Calculated properties

Formula & Space group & Functional & Result \\
\hline
monoclinic Fe$_2$Ni$_8$Ge & C2/m, #12 & r2SCAN & electric field gradient V$_{zz}$ at Fe -0.91 ×10²¹ V/m²; (V$_{xx}$ − V$_{yy}$)/V$_{zz}$ at the Fe site 0.91; electric field gradient V$_{zz}$ at Ge -1.37 ×10²¹ V/m²; (V$_{xx}$ − V$_{yy}$)/V$_{zz}$ at the Ge site 0.19; abs(C$_Q$) for Ge 6.48 MHz; highest Ge NQR frequency 1.08 MHz \\
trigonal NaTlPuCl$_6$ & P$\bar{3}$1c, #163 & r2SCAN+U & electric field gradient V$_{zz}$ at Na 0.167 ×10²¹ V/m²; (V$_{xx}$ − V$_{yy}$)/V$_{zz}$ at the Na site 0.59; abs(C$_Q$) for Na 0.420 MHz; highest Na NQR frequency 0.222 MHz; electric field gradient V$_{zz}$ at Tl -0.96 ×10²¹ V/m²; (V$_{xx}$ − V$_{yy}$)/V$_{zz}$ at the Tl site 0.74 \\
cubic inverse perovskite Sr$_3$GeO & - & r2SCAN+rVV10 & electric field gradient V$_{zz}$ at Sr -8.44 ×10²¹ V/m²; (V$_{xx}$ − V$_{yy}$)/V$_{zz}$ at the Sr site 0.00; abs(C$_Q$) for Sr 62.3 MHz; highest Sr NQR frequency 10.4 MHz; electric field gradient V$_{zz}$ at Ge 0.00 ×10²¹ V/m²; electric field gradient V$_{zz}$ at O 0.00 ×10²¹ V/m² \\
Cs4BaP6O18 & P31c & r2SCAN & electric field gradient V$_{zz}$ at Ba 5.48 ×10²¹ V/m²; (V$_{xx}$ − V$_{yy}$)/V$_{zz}$ at the Ba site 0.00; abs(C$_Q$) for Ba 31.3 MHz; highest Ba NQR frequency 15.6 MHz \\
orthorhombic HfBe & Cmcm, #63 & r2SCAN & electric field gradient V$_{zz}$ at Hf 7.81 ×10²¹ V/m²; (V$_{xx}$ − V$_{yy}$)/V$_{zz}$ at the Hf site 0.79; abs(C$_Q$) for Hf 636 MHz; highest Hf NQR frequency 127 MHz; electric field gradient V$_{zz}$ at Be 0.35 ×10²¹ V/m²; (V$_{xx}$ − V$_{yy}$)/V$_{zz}$ at the Be site 0.10 \\
CaY2GaO & P4/mmm & r2SCAN & electric field gradient V$_{zz}$ at Ga -0.01 ×10²¹ V/m²; electric field gradient V$_{zz}$ at O -0.46 ×10²¹ V/m²; (V$_{xx}$ − V$_{yy}$)/V$_{zz}$ at the O site 0.00; abs(C$_Q$) for O 0.286 MHz; highest O NQR frequency 0.086 MHz \\
hexagonal V$_2$RhC & P6$_3$/mmc, #194 & r2SCAN & electric field gradient V$_{zz}$ at V 0.16 ×10²¹ V/m²; (V$_{xx}$ − V$_{yy}$)/V$_{zz}$ at the V site 0.00; abs(C$_Q$) for V 0.201 MHz; highest V NQR frequency 0.043 MHz; electric field gradient V$_{zz}$ at Rh -0.69 ×10²¹ V/m²; (V$_{xx}$ − V$_{yy}$)/V$_{zz}$ at the Rh site 0.00 \\
monoclinic NaAgF$_5$ & C2/c, #15 & r2SCAN & electric field gradient V$_{zz}$ at Na 0.95 ×10²¹ V/m²; (V$_{xx}$ − V$_{yy}$)/V$_{zz}$ at the Na site 0.18; abs(C$_Q$) for Na 2.39 MHz; highest Na NQR frequency 1.20 MHz; electric field gradient V$_{zz}$ at Ag -8.68 ×10²¹ V/m²; (V$_{xx}$ − V$_{yy}$)/V$_{zz}$ at the Ag site 0.09 \\